{"compound": "WMo3Se4Te4", "space_group": "P3m1", "system": "+1.12% shear strain between [1-100] and [11-20]", "method": "SevenNet-l3i5+D3(BJ) (machine-learned potential)", "softest optical mode frequency at q = 0 (negative if unstable) [cm⁻¹]": 10.18}
{"compound": "PtRhB2", "space_group": "I-4m2", "system": "pressure: 4.5 GPa", "method": "r²SCAN", "softest optical mode frequency at q = 0 (negative if unstable) [cm⁻¹]": 120.4}
{"compound": "CrO", "space_group": "P42/mmc", "method": "SevenNet-0 (machine-learned potential)", "remark": "not the ground state", "softest optical mode frequency at q = 0 (negative if unstable) [cm⁻¹]": 141.7}
{"compound": "Mo3Ru2Ni", "space_group": "P-6m2", "method": "SevenNet-0 (machine-learned potential)", "softest optical mode frequency at q = 0 (negative if unstable) [cm⁻¹]": 41.39}